Relaxed structures from a DFT study of these cases:
- a 2-atom Re cluster on bare C54-TiSi2(001)
- a single Re adatom on bare C54-TiSi2(001)
- a 3-atom Re cluster on bare C54-TiSi2(001)
- a 4-atom Re cluster on bare C54-TiSi2(001)
- a 5-atom Re cluster on bare C54-TiSi2(001)
- a 6-atom Re cluster on bare C54-TiSi2(001)

They can include metastable forms and reference structures, such as a clean host or a free molecule. Learned potentials proposed many of the starting structures, and made any amorphous part.

A slab (Re3Si64Ti32), relaxed in r2SCAN+rVV10 with the first 48 atoms held:
99
Lattice="12.5473 0 0 -1.763 12.492 0 0 0 25" pbc="T T F"
Si 4.962 0.254 2
Ti 2.242 0.781 2
Si 12.07 1.307 2
Si 9.447 1.816 2
Ti 6.727 2.342 2
Si 4.008 2.869 2
Si 1.384 3.377 2
Ti 11.212 3.904 2
Si 8.493 4.43 2
Si 5.869 4.938 2
Ti 3.15 5.465 2
Si 0.43 5.992 2
Si 10.354 6.5 2
Ti 7.634 7.027 2
Si 4.915 7.553 2
Si 2.292 8.062 2
Ti -0.428 8.588 2
Si 9.4 9.115 2
Si 6.776 9.623 2
Ti 4.057 10.15 2
Si 1.338 10.676 2
Si -1.286 11.184 2
Ti 8.542 11.711 2
Si 5.822 12.238 2
Ti 0 0 4.127
Si 9.828 0.527 4.127
Si 7.204 1.035 4.127
Ti 4.485 1.562 4.127
Si 1.765 2.088 4.127
Si 11.689 2.596 4.127
Ti 8.97 3.123 4.127
Si 6.25 3.65 4.127
Si 3.627 4.158 4.127
Ti 0.907 4.684 4.127
Si 10.735 5.211 4.127
Si 8.111 5.719 4.127
Ti 5.392 6.246 4.127
Si 2.673 6.773 4.127
Si 0.049 7.281 4.127
Ti 9.877 7.807 4.127
Si 7.158 8.334 4.127
Si 4.534 8.842 4.127
Ti 1.814 9.369 4.127
Si -0.905 9.896 4.127
Si 9.019 10.404 4.127
Ti 6.299 10.93 4.127
Si 3.58 11.457 4.127
Si 0.956 11.965 4.127
Ti 3.588 7.828 6.216
Ti 0.034 10.909 6.231
Ti 4.518 12.467 6.216
Si 3.584 0.472 6.251
Si 0.985 0.963 6.326
Ti 10.767 1.566 6.302
Si 0.011 3.599 6.281
Si 9.913 4.123 6.267
Ti 7.165 4.702 6.33
Si 4.392 5.29 6.275
Si 1.815 5.753 6.261
Ti 11.661 6.25 6.31
Si 8.926 6.785 6.265
Si 6.304 7.277 6.318
Si 0.862 8.382 6.281
Si 10.788 8.875 6.255
Ti 8.078 9.372 6.302
Si 5.37 9.94 6.314
Si 2.792 10.35 6.267
Si 9.863 11.451 6.264
Si 7.267 11.964 6.256
Si 7.983 2.15 6.368
Si 5.379 2.549 6.353
Ti 2.678 3.114 6.351
Si 11.463 0.201 8.336
Si 11.134 7.728 8.348
Ti 8.679 0.838 8.423
Si 10.13 3.018 8.434
Ti 4.78 4.004 8.438
Si -0.406 4.741 8.37
Ti 9.466 5.489 8.387
Si 4.011 6.696 8.445
Ti 1.233 7.049 8.372
Si 8.56 7.953 8.385
Ti 5.847 8.644 8.412
Si 3.09 8.99 8.416
Si 0.497 9.707 8.437
Ti 10.312 10.172 8.414
Si 7.573 10.779 8.366
Ti 2.42 11.633 8.408
Re 6.061 1.261 8.464
Si 3.469 1.562 8.472
Ti 0.665 2.334 8.46
Si 2.1 4.629 8.451
Si 5.124 11.333 8.501
Si -0.247 12.086 8.476
Re 7.683 3.485 8.606
Si 6.737 6.023 8.567
Si 2.791 3.041 10.203
Re 5.151 2.656 10.309
Si 6.549 4.578 10.507

A slab (Re3Si64Ti32), relaxed in r2SCAN+rVV10 with the first 48 atoms held:
99
Lattice="12.5473 0 0 -1.763 12.492 0 0 0 25" pbc="T T F"
Si 4.962 0.254 2
Ti 2.242 0.781 2
Si 12.07 1.307 2
Si 9.447 1.816 2
Ti 6.727 2.342 2
Si 4.008 2.869 2
Si 1.384 3.377 2
Ti 11.212 3.904 2
Si 8.493 4.43 2
Si 5.869 4.938 2
Ti 3.15 5.465 2
Si 0.43 5.992 2
Si 10.354 6.5 2
Ti 7.634 7.027 2
Si 4.915 7.553 2
Si 2.292 8.062 2
Ti -0.428 8.588 2
Si 9.4 9.115 2
Si 6.776 9.623 2
Ti 4.057 10.15 2
Si 1.338 10.676 2
Si -1.286 11.184 2
Ti 8.542 11.711 2
Si 5.822 12.238 2
Ti 0 0 4.127
Si 9.828 0.527 4.127
Si 7.204 1.035 4.127
Ti 4.485 1.562 4.127
Si 1.765 2.088 4.127
Si 11.689 2.596 4.127
Ti 8.97 3.123 4.127
Si 6.25 3.65 4.127
Si 3.627 4.158 4.127
Ti 0.907 4.684 4.127
Si 10.735 5.211 4.127
Si 8.111 5.719 4.127
Ti 5.392 6.246 4.127
Si 2.673 6.773 4.127
Si 0.049 7.281 4.127
Ti 9.877 7.807 4.127
Si 7.158 8.334 4.127
Si 4.534 8.842 4.127
Ti 1.814 9.369 4.127
Si -0.905 9.896 4.127
Si 9.019 10.404 4.127
Ti 6.299 10.93 4.127
Si 3.58 11.457 4.127
Si 0.956 11.965 4.127
Si 7.988 2.156 6.204
Ti 2.685 3.122 6.243
Si 7.286 11.911 6.193
Si 3.522 0.574 6.282
Si 0.9 1.083 6.252
Ti 10.746 1.579 6.31
Si 5.439 2.553 6.326
Si -0.045 3.675 6.273
Si 9.912 4.142 6.311
Ti 7.195 4.679 6.315
Si 4.489 5.155 6.272
Si 1.867 5.677 6.267
Ti -0.871 6.255 6.252
Si 8.959 6.795 6.291
Si 6.326 7.269 6.295
Ti 3.615 7.776 6.315
Si 0.907 8.301 6.251
Si 10.815 8.826 6.298
Ti 8.088 9.382 6.325
Si 5.384 9.936 6.338
Si 2.735 10.392 6.258
Ti 0.024 10.934 6.332
Si 9.812 11.512 6.345
Ti 4.493 12.478 6.291
Ti 8.353 0.72 8.249
Si 3.121 1.855 8.424
Ti 0.443 2.417 8.425
Ti 4.998 3.839 8.442
Si 2.265 4.406 8.398
Si -0.38 4.972 8.383
Ti 9.503 5.501 8.418
Si 6.732 6.07 8.434
Si 4.172 6.314 8.383
Ti 1.455 6.977 8.383
Si 11.286 7.561 8.428
Ti 5.846 8.605 8.425
Si 3.097 9.236 8.376
Si 0.57 9.393 8.389
Ti 10.47 10.209 8.404
Ti 2.1 11.675 8.375
Si -0.509 12.468 8.368
Si 5.616 1.177 8.518
Si 8.664 8.035 8.456
Si 4.794 11.152 8.522
Si 11.295 0.306 8.599
Si 10.309 2.877 8.56
Si 7.694 3.647 8.653
Si 7.881 10.366 8.761
Re 7.223 1.908 10.125
Re 6.471 11.589 10.182
Re 9.518 1.099 10.348

A slab (Re3Si64Ti32, net moment 1 μB), relaxed in r2SCAN+rVV10 with the first 48 atoms held:
99
Lattice="12.5473 0 0 -1.763 12.492 0 0 0 25" pbc="T T F"
Si 4.962 0.254 2
Ti 2.242 0.781 2
Si 12.07 1.307 2
Si 9.447 1.816 2
Ti 6.727 2.342 2
Si 4.008 2.869 2
Si 1.384 3.377 2
Ti 11.212 3.904 2
Si 8.493 4.43 2
Si 5.869 4.938 2
Ti 3.15 5.465 2
Si 0.43 5.992 2
Si 10.354 6.5 2
Ti 7.634 7.027 2
Si 4.915 7.553 2
Si 2.292 8.062 2
Ti -0.428 8.588 2
Si 9.4 9.115 2
Si 6.776 9.623 2
Ti 4.057 10.15 2
Si 1.338 10.676 2
Si -1.286 11.184 2
Ti 8.542 11.711 2
Si 5.822 12.238 2
Ti 0 0 4.127
Si 9.828 0.527 4.127
Si 7.204 1.035 4.127
Ti 4.485 1.562 4.127
Si 1.765 2.088 4.127
Si 11.689 2.596 4.127
Ti 8.97 3.123 4.127
Si 6.25 3.65 4.127
Si 3.627 4.158 4.127
Ti 0.907 4.684 4.127
Si 10.735 5.211 4.127
Si 8.111 5.719 4.127
Ti 5.392 6.246 4.127
Si 2.673 6.773 4.127
Si 0.049 7.281 4.127
Ti 9.877 7.807 4.127
Si 7.158 8.334 4.127
Si 4.534 8.842 4.127
Ti 1.814 9.369 4.127
Si -0.905 9.896 4.127
Si 9.019 10.404 4.127
Ti 6.299 10.93 4.127
Si 3.58 11.457 4.127
Si 0.956 11.965 4.127
Ti 2.703 3.072 6.21
Ti 8.091 9.387 6.231
Ti 6.26 0.03 6.318
Si 3.582 0.546 6.307
Si 0.899 1.051 6.268
Ti 10.751 1.563 6.337
Si 8.053 2.058 6.251
Si 5.447 2.543 6.275
Si -0.044 3.706 6.272
Si 9.869 4.176 6.27
Ti 7.184 4.705 6.343
Si 4.465 5.235 6.269
Si 1.82 5.744 6.254
Ti 11.65 6.247 6.281
Si 8.933 6.833 6.286
Si 6.304 7.348 6.256
Ti 3.62 7.807 6.316
Si 0.916 8.281 6.291
Si 10.827 8.802 6.276
Si 5.348 9.95 6.287
Si 2.734 10.392 6.286
Ti 0.03 10.904 6.343
Si 9.867 11.431 6.252
Si 7.241 11.934 6.286
Si 2.193 4.345 8.177
Si 11.299 0.048 8.373
Ti 8.593 0.749 8.395
Si 2.989 1.726 8.44
Ti 0.373 2.437 8.399
Si 7.661 3.114 8.364
Si 10.177 3.067 8.411
Ti 4.951 3.859 8.375
Ti 9.287 5.501 8.388
Si 6.68 6.273 8.372
Si 11.084 7.542 8.413
Si 8.505 8.196 8.445
Ti 5.82 8.69 8.422
Si 3.074 9.186 8.412
Si 0.56 9.374 8.405
Ti 10.41 10.117 8.388
Si 7.687 10.611 8.431
Si 4.997 11.268 8.43
Ti 2.209 11.695 8.39
Si -0.51 12.402 8.408
Ti 1.383 6.87 8.479
Si -0.657 5.114 8.553
Si 4.157 6.548 8.574
Si 5.894 1.25 8.824
Re 0.923 4.33 10.125
Re 4.23 2.573 10.208
Re 3.3 4.887 10.154

A slab (Re3Si64Ti32), relaxed in RPBE with the first 48 atoms held:
99
Lattice="12.5473 0 0 -1.763 12.492 0 0 0 25" pbc="T T F"
Si 4.962 0.254 2
Ti 2.242 0.781 2
Si 12.07 1.307 2
Si 9.447 1.816 2
Ti 6.727 2.342 2
Si 4.008 2.869 2
Si 1.384 3.377 2
Ti 11.212 3.904 2
Si 8.493 4.43 2
Si 5.869 4.938 2
Ti 3.15 5.465 2
Si 0.43 5.992 2
Si 10.354 6.5 2
Ti 7.634 7.027 2
Si 4.915 7.553 2
Si 2.292 8.062 2
Ti -0.428 8.588 2
Si 9.4 9.115 2
Si 6.776 9.623 2
Ti 4.057 10.15 2
Si 1.338 10.676 2
Si -1.286 11.184 2
Ti 8.542 11.711 2
Si 5.822 12.238 2
Ti 0 0 4.127
Si 9.828 0.527 4.127
Si 7.204 1.035 4.127
Ti 4.485 1.562 4.127
Si 1.765 2.088 4.127
Si 11.689 2.596 4.127
Ti 8.97 3.123 4.127
Si 6.25 3.65 4.127
Si 3.627 4.158 4.127
Ti 0.907 4.684 4.127
Si 10.735 5.211 4.127
Si 8.111 5.719 4.127
Ti 5.392 6.246 4.127
Si 2.673 6.773 4.127
Si 0.049 7.281 4.127
Ti 9.877 7.807 4.127
Si 7.158 8.334 4.127
Si 4.534 8.842 4.127
Ti 1.814 9.369 4.127
Si -0.905 9.896 4.127
Si 9.019 10.404 4.127
Ti 6.299 10.93 4.127
Si 3.58 11.457 4.127
Si 0.956 11.965 4.127
Si 3.579 0.541 6.349
Si 0.913 1.038 6.311
Si 8.045 2.061 6.291
Si 5.442 2.549 6.313
Ti 2.705 3.075 6.259
Si -0.042 3.7 6.314
Si 9.874 4.165 6.314
Si 4.455 5.241 6.301
Si 1.819 5.75 6.299
Ti 11.648 6.247 6.32
Si 8.931 6.826 6.32
Si 6.307 7.337 6.299
Ti 3.617 7.804 6.34
Si 0.903 8.296 6.337
Si 10.827 8.81 6.317
Ti 8.09 9.388 6.27
Si 5.348 9.943 6.321
Si 2.74 10.383 6.329
Si 9.861 11.442 6.299
Si 7.241 11.943 6.32
Ti 6.259 0.027 6.353
Ti 10.755 1.564 6.35
Ti 7.179 4.704 6.362
Ti 0.03 10.908 6.353
Si 2.201 4.363 8.259
Si 11.302 0.102 8.445
Si 7.655 3.141 8.425
Ti 4.947 3.874 8.441
Si 6.654 6.233 8.44
Ti 8.587 0.752 8.478
Si 3.014 1.731 8.527
Ti 0.382 2.432 8.479
Si 10.194 3.02 8.484
Ti 9.281 5.492 8.462
Si 11.091 7.548 8.485
Si 8.505 8.167 8.499
Ti 5.83 8.689 8.498
Si 3.082 9.146 8.493
Si 0.547 9.429 8.477
Ti 10.397 10.126 8.475
Si 7.68 10.64 8.485
Si 4.994 11.249 8.486
Ti 2.225 11.69 8.476
Si -0.485 12.357 8.48
Si -0.67 5.096 8.615
Ti 1.367 6.881 8.567
Si 4.128 6.604 8.668
Si 5.896 1.252 8.89
Re 0.917 4.356 10.227
Re 4.255 2.587 10.337
Re 3.325 4.899 10.273

A slab (Re3Si64Ti32), relaxed in PBEsol with the first 48 atoms held:
99
Lattice="12.5473 0 0 -1.763 12.492 0 0 0 25" pbc="T T F"
Si 4.962 0.254 2
Ti 2.242 0.781 2
Si 12.07 1.307 2
Si 9.447 1.816 2
Ti 6.727 2.342 2
Si 4.008 2.869 2
Si 1.384 3.377 2
Ti 11.212 3.904 2
Si 8.493 4.43 2
Si 5.869 4.938 2
Ti 3.15 5.465 2
Si 0.43 5.992 2
Si 10.354 6.5 2
Ti 7.634 7.027 2
Si 4.915 7.553 2
Si 2.292 8.062 2
Ti -0.428 8.588 2
Si 9.4 9.115 2
Si 6.776 9.623 2
Ti 4.057 10.15 2
Si 1.338 10.676 2
Si -1.286 11.184 2
Ti 8.542 11.711 2
Si 5.822 12.238 2
Ti 0 0 4.127
Si 9.828 0.527 4.127
Si 7.204 1.035 4.127
Ti 4.485 1.562 4.127
Si 1.765 2.088 4.127
Si 11.689 2.596 4.127
Ti 8.97 3.123 4.127
Si 6.25 3.65 4.127
Si 3.627 4.158 4.127
Ti 0.907 4.684 4.127
Si 10.735 5.211 4.127
Si 8.111 5.719 4.127
Ti 5.392 6.246 4.127
Si 2.673 6.773 4.127
Si 0.049 7.281 4.127
Ti 9.877 7.807 4.127
Si 7.158 8.334 4.127
Si 4.534 8.842 4.127
Ti 1.814 9.369 4.127
Si -0.905 9.896 4.127
Si 9.019 10.404 4.127
Ti 6.299 10.93 4.127
Si 3.58 11.457 4.127
Si 0.956 11.965 4.127
Si 8.059 2.062 6.246
Ti 2.706 3.068 6.205
Si 1.805 5.759 6.247
Ti 8.089 9.388 6.239
Ti 6.261 0.025 6.316
Si 3.589 0.541 6.302
Si 0.895 1.049 6.268
Ti 10.751 1.564 6.318
Si 5.439 2.546 6.28
Si -0.036 3.702 6.273
Si 9.862 4.171 6.268
Ti 7.182 4.702 6.328
Si 4.465 5.246 6.255
Ti 11.647 6.252 6.28
Si 8.941 6.819 6.275
Si 6.296 7.337 6.253
Ti 3.617 7.809 6.301
Si 0.917 8.289 6.295
Si 10.819 8.815 6.272
Si 5.357 9.933 6.273
Si 2.724 10.393 6.283
Ti 0.027 10.907 6.325
Si 9.87 11.437 6.254
Si 7.231 11.948 6.274
Si 2.212 4.359 8.157
Ti 4.93 3.893 8.349
Si 11.288 0.096 8.366
Ti 8.562 0.759 8.386
Si 3.002 1.741 8.44
Ti 0.4 2.443 8.396
Si 10.197 3.022 8.398
Si 7.646 3.148 8.352
Ti 9.3 5.489 8.378
Si 6.669 6.228 8.362
Si 11.094 7.558 8.407
Si 8.518 8.135 8.406
Ti 5.836 8.669 8.406
Si 3.083 9.165 8.407
Si 0.54 9.416 8.398
Ti 10.381 10.126 8.385
Si 7.653 10.664 8.397
Si 5 11.21 8.394
Ti 2.225 11.699 8.392
Si -0.49 12.37 8.397
Si -0.644 5.08 8.51
Ti 1.378 6.868 8.483
Si 4.126 6.585 8.554
Si 5.84 1.305 8.721
Re 0.942 4.341 10.099
Re 3.313 4.911 10.144
Re 4.247 2.627 10.205

A slab (Re4Si64Ti32), relaxed in r2SCAN+rVV10 with the first 48 atoms held:
100
Lattice="12.5473 0 0 -1.763 12.492 0 0 0 25" pbc="T T F"
Si 4.962 0.254 2
Ti 2.242 0.781 2
Si 12.07 1.307 2
Si 9.447 1.816 2
Ti 6.727 2.342 2
Si 4.008 2.869 2
Si 1.384 3.377 2
Ti 11.212 3.904 2
Si 8.493 4.43 2
Si 5.869 4.938 2
Ti 3.15 5.465 2
Si 0.43 5.992 2
Si 10.354 6.5 2
Ti 7.634 7.027 2
Si 4.915 7.553 2
Si 2.292 8.062 2
Ti -0.428 8.588 2
Si 9.4 9.115 2
Si 6.776 9.623 2
Ti 4.057 10.15 2
Si 1.338 10.676 2
Si -1.286 11.184 2
Ti 8.542 11.711 2
Si 5.822 12.238 2
Ti 0 0 4.127
Si 9.828 0.527 4.127
Si 7.204 1.035 4.127
Ti 4.485 1.562 4.127
Si 1.765 2.088 4.127
Si 11.689 2.596 4.127
Ti 8.97 3.123 4.127
Si 6.25 3.65 4.127
Si 3.627 4.158 4.127
Ti 0.907 4.684 4.127
Si 10.735 5.211 4.127
Si 8.111 5.719 4.127
Ti 5.392 6.246 4.127
Si 2.673 6.773 4.127
Si 0.049 7.281 4.127
Ti 9.877 7.807 4.127
Si 7.158 8.334 4.127
Si 4.534 8.842 4.127
Ti 1.814 9.369 4.127
Si -0.905 9.896 4.127
Si 9.019 10.404 4.127
Ti 6.299 10.93 4.127
Si 3.58 11.457 4.127
Si 0.956 11.965 4.127
Si 5.456 2.548 6.246
Ti 2.696 3.123 6.184
Si -0.064 3.698 6.246
Ti 8.088 9.369 6.231
Ti 6.277 0.029 6.316
Si 3.585 0.48 6.255
Si 0.925 1.003 6.273
Ti 10.76 1.55 6.34
Si 8.064 2.066 6.261
Si 9.876 4.18 6.261
Ti 7.18 4.696 6.34
Si 4.467 5.243 6.273
Si 1.807 5.766 6.255
Ti 11.662 6.217 6.316
Si 8.938 6.814 6.289
Si 6.314 7.337 6.252
Si 0.897 8.32 6.293
Si 10.827 8.796 6.284
Si 5.35 9.942 6.284
Si 2.732 10.418 6.293
Si 9.862 11.401 6.252
Si 7.238 11.923 6.288
Ti 3.611 7.816 6.355
Ti 0.018 10.921 6.354
Si 3.168 1.819 8.191
Si 2.224 4.427 8.191
Ti 0.468 2.402 8.316
Ti 4.924 3.844 8.316
Ti 8.599 0.749 8.397
Si 7.702 3.147 8.378
Si 10.237 3.098 8.378
Ti 9.34 5.497 8.397
Si 6.686 6.247 8.365
Si 11.167 7.511 8.428
Si 8.514 8.148 8.429
Ti 5.808 8.655 8.415
Si 3.081 9.28 8.411
Si 0.547 9.458 8.411
Ti 10.368 10.082 8.415
Si 7.662 10.59 8.429
Si 5.009 11.227 8.428
Si 9.489 12.49 8.365
Ti 1.428 6.983 8.452
Ti 2.201 11.755 8.452
Si 4.178 6.461 8.59
Si -0.549 12.276 8.59
Si 5.932 1.208 8.746
Si -0.54 5.039 8.747
Re 1.951 1.54 10.206
Re 4.241 2.355 10.241
Re 1.151 3.89 10.241
Re 3.441 4.705 10.206

A slab (Re4Si64Ti32), relaxed in r2SCAN+rVV10 with the first 48 atoms held:
100
Lattice="12.5473 0 0 -1.763 12.492 0 0 0 25" pbc="T T F"
Si 4.962 0.254 2
Ti 2.242 0.781 2
Si 12.07 1.307 2
Si 9.447 1.816 2
Ti 6.727 2.342 2
Si 4.008 2.869 2
Si 1.384 3.377 2
Ti 11.212 3.904 2
Si 8.493 4.43 2
Si 5.869 4.938 2
Ti 3.15 5.465 2
Si 0.43 5.992 2
Si 10.354 6.5 2
Ti 7.634 7.027 2
Si 4.915 7.553 2
Si 2.292 8.062 2
Ti -0.428 8.588 2
Si 9.4 9.115 2
Si 6.776 9.623 2
Ti 4.057 10.15 2
Si 1.338 10.676 2
Si -1.286 11.184 2
Ti 8.542 11.711 2
Si 5.822 12.238 2
Ti 0 0 4.127
Si 9.828 0.527 4.127
Si 7.204 1.035 4.127
Ti 4.485 1.562 4.127
Si 1.765 2.088 4.127
Si 11.689 2.596 4.127
Ti 8.97 3.123 4.127
Si 6.25 3.65 4.127
Si 3.627 4.158 4.127
Ti 0.907 4.684 4.127
Si 10.735 5.211 4.127
Si 8.111 5.719 4.127
Ti 5.392 6.246 4.127
Si 2.673 6.773 4.127
Si 0.049 7.281 4.127
Ti 9.877 7.807 4.127
Si 7.158 8.334 4.127
Si 4.534 8.842 4.127
Ti 1.814 9.369 4.127
Si -0.905 9.896 4.127
Si 9.019 10.404 4.127
Ti 6.299 10.93 4.127
Si 3.58 11.457 4.127
Si 0.956 11.965 4.127
Si 7.259 11.973 6.038
Si 3.626 0.465 6.245
Si 8.195 1.982 6.242
Si 5.296 2.625 6.245
Si 0.101 3.565 6.204
Ti 0.023 10.928 6.237
Ti 6.324 0.029 6.338
Si 0.988 0.959 6.279
Ti 10.809 1.589 6.341
Ti 2.678 3.149 6.33
Si 9.833 4.167 6.269
Si 4.474 5.201 6.302
Si 1.836 5.766 6.284
Si 8.964 6.789 6.274
Si 6.342 7.226 6.261
Ti 3.609 7.819 6.281
Si 0.849 8.4 6.301
Si 10.792 8.858 6.269
Si 5.435 9.939 6.331
Si 2.757 10.408 6.279
Ti 7.221 4.593 6.396
Ti -0.877 6.22 6.373
Ti 8.078 9.391 6.387
Si 9.754 11.524 6.407
Re 6.689 2.046 8.135
Si 11.341 3.802 8.178
Si 3.253 1.635 8.306
Ti 0.763 2.302 8.384
Si 1.907 4.683 8.418
Ti 9.506 5.519 8.436
Si 6.607 6.096 8.444
Si 4.034 6.392 8.377
Ti 1.424 7.184 8.434
Si 11.165 7.771 8.414
Ti 5.85 8.529 8.371
Si 3.099 9.214 8.364
Ti 10.265 10.164 8.436
Ti 2.392 11.785 8.443
Ti 7.522 11.949 8.397
Re 9.233 2.539 8.515
Ti 4.83 3.851 8.5
Si 8.563 7.85 8.485
Si 0.53 9.786 8.466
Si -0.417 12.118 8.456
Si 4.856 10.889 8.561
Si 11.549 0.527 8.744
Si 7.452 4.107 9.219
Si -0.521 5.806 9.26
Si 7.875 9.753 9.44
Re 7.057 0.366 9.752
Si 4.931 1.527 9.938
Re 9.491 0.978 10.22

A slab (Re4Si64Ti32), relaxed in RPBE with the first 48 atoms held:
100
Lattice="12.5473 0 0 -1.763 12.492 0 0 0 25" pbc="T T F"
Si 4.962 0.254 2
Ti 2.242 0.781 2
Si 12.07 1.307 2
Si 9.447 1.816 2
Ti 6.727 2.342 2
Si 4.008 2.869 2
Si 1.384 3.377 2
Ti 11.212 3.904 2
Si 8.493 4.43 2
Si 5.869 4.938 2
Ti 3.15 5.465 2
Si 0.43 5.992 2
Si 10.354 6.5 2
Ti 7.634 7.027 2
Si 4.915 7.553 2
Si 2.292 8.062 2
Ti -0.428 8.588 2
Si 9.4 9.115 2
Si 6.776 9.623 2
Ti 4.057 10.15 2
Si 1.338 10.676 2
Si -1.286 11.184 2
Ti 8.542 11.711 2
Si 5.822 12.238 2
Ti 0 0 4.127
Si 9.828 0.527 4.127
Si 7.204 1.035 4.127
Ti 4.485 1.562 4.127
Si 1.765 2.088 4.127
Si 11.689 2.596 4.127
Ti 8.97 3.123 4.127
Si 6.25 3.65 4.127
Si 3.627 4.158 4.127
Ti 0.907 4.684 4.127
Si 10.735 5.211 4.127
Si 8.111 5.719 4.127
Ti 5.392 6.246 4.127
Si 2.673 6.773 4.127
Si 0.049 7.281 4.127
Ti 9.877 7.807 4.127
Si 7.158 8.334 4.127
Si 4.534 8.842 4.127
Ti 1.814 9.369 4.127
Si -0.905 9.896 4.127
Si 9.019 10.404 4.127
Ti 6.299 10.93 4.127
Si 3.58 11.457 4.127
Si 0.956 11.965 4.127
Ti 2.696 3.123 6.231
Si 3.583 0.474 6.299
Si 0.939 0.994 6.305
Si 8.058 2.074 6.299
Si 5.45 2.553 6.29
Si -0.058 3.693 6.29
Si 9.881 4.172 6.299
Si 4.453 5.252 6.305
Si 1.809 5.772 6.299
Si 8.936 6.804 6.32
Si 6.32 7.327 6.295
Si 0.886 8.335 6.34
Si 10.825 8.802 6.321
Ti 8.088 9.369 6.276
Si 5.351 9.936 6.322
Si 2.743 10.402 6.34
Si 9.856 11.411 6.295
Si 7.24 11.934 6.319
Ti 6.277 0.03 6.357
Ti 10.768 1.548 6.359
Ti 7.171 4.698 6.359
Ti 11.662 6.216 6.357
Ti 3.609 7.812 6.371
Ti 0.02 10.926 6.371
Si 3.184 1.815 8.273
Si 2.209 4.431 8.273
Si 11.288 0.044 8.433
Ti 0.472 2.377 8.388
Si 10.248 3.066 8.438
Si 7.691 3.18 8.438
Ti 4.92 3.87 8.388
Si 6.651 6.202 8.433
Ti 8.6 0.761 8.471
Ti 9.339 5.485 8.471
Ti 1.392 6.991 8.538
Si 11.163 7.521 8.491
Si 8.524 8.096 8.477
Ti 5.829 8.655 8.496
Si 3.095 9.215 8.489
Si 0.534 9.523 8.489
Ti 10.347 10.083 8.496
Si 7.652 10.642 8.477
Si 5.013 11.217 8.491
Ti 2.236 11.746 8.538
Si 4.129 6.54 8.695
Si -0.5 12.198 8.695
Si 5.945 1.234 8.826
Si -0.553 5.012 8.826
Re 1.955 1.512 10.316
Re 3.437 4.734 10.316
Re 4.254 2.372 10.361
Re 1.138 3.875 10.361

A slab (Re4Si64Ti32), relaxed in PBEsol with the first 48 atoms held:
100
Lattice="12.5473 0 0 -1.763 12.492 0 0 0 25" pbc="T T F"
Si 4.962 0.254 2
Ti 2.242 0.781 2
Si 12.07 1.307 2
Si 9.447 1.816 2
Ti 6.727 2.342 2
Si 4.008 2.869 2
Si 1.384 3.377 2
Ti 11.212 3.904 2
Si 8.493 4.43 2
Si 5.869 4.938 2
Ti 3.15 5.465 2
Si 0.43 5.992 2
Si 10.354 6.5 2
Ti 7.634 7.027 2
Si 4.915 7.553 2
Si 2.292 8.062 2
Ti -0.428 8.588 2
Si 9.4 9.115 2
Si 6.776 9.623 2
Ti 4.057 10.15 2
Si 1.338 10.676 2
Si -1.286 11.184 2
Ti 8.542 11.711 2
Si 5.822 12.238 2
Ti 0 0 4.127
Si 9.828 0.527 4.127
Si 7.204 1.035 4.127
Ti 4.485 1.562 4.127
Si 1.765 2.088 4.127
Si 11.689 2.596 4.127
Ti 8.97 3.123 4.127
Si 6.25 3.65 4.127
Si 3.627 4.158 4.127
Ti 0.907 4.684 4.127
Si 10.735 5.211 4.127
Si 8.111 5.719 4.127
Ti 5.392 6.246 4.127
Si 2.673 6.773 4.127
Si 0.049 7.281 4.127
Ti 9.877 7.807 4.127
Si 7.158 8.334 4.127
Si 4.534 8.842 4.127
Ti 1.814 9.369 4.127
Si -0.905 9.896 4.127
Si 9.019 10.404 4.127
Ti 6.299 10.93 4.127
Si 3.58 11.457 4.127
Si 0.956 11.965 4.127
Si 3.599 0.469 6.25
Ti 2.696 3.123 6.177
Si 1.793 5.777 6.25
Ti 8.088 9.369 6.249
Ti 6.28 0.025 6.32
Si 0.926 0.996 6.262
Ti 10.764 1.551 6.324
Si 8.07 2.073 6.253
Si 5.447 2.548 6.258
Si -0.054 3.698 6.258
Si 9.869 4.173 6.253
Ti 7.176 4.695 6.324
Si 4.466 5.25 6.262
Ti 11.66 6.221 6.321
Si 8.948 6.794 6.271
Si 6.311 7.325 6.25
Ti 3.611 7.813 6.336
Si 0.9 8.33 6.294
Si 10.813 8.811 6.274
Si 5.363 9.927 6.274
Si 2.729 10.408 6.294
Ti 0.018 10.925 6.336
Si 9.865 11.413 6.25
Si 7.229 11.944 6.271
Si 3.174 1.821 8.176
Si 2.218 4.425 8.176
Ti 0.493 2.377 8.306
Ti 4.898 3.869 8.306
Si 11.273 0.051 8.356
Ti 8.576 0.765 8.381
Si 10.252 3.06 8.36
Si 7.687 3.186 8.36
Ti 9.363 5.481 8.382
Si 6.667 6.194 8.356
Si 11.167 7.559 8.4
Si 8.553 8.059 8.384
Ti 5.836 8.636 8.402
Si 3.097 9.233 8.407
Si 0.532 9.506 8.407
Ti 10.34 10.101 8.402
Si 7.623 10.679 8.384
Si 5.009 11.179 8.4
Ti 1.397 6.984 8.453
Ti 2.232 11.754 8.453
Si 4.128 6.504 8.579
Si -0.5 12.234 8.579
Si 5.902 1.282 8.675
Si -0.51 4.964 8.675
Re 1.962 1.529 10.195
Re 4.236 2.377 10.232
Re 1.156 3.869 10.233
Re 3.43 4.717 10.195
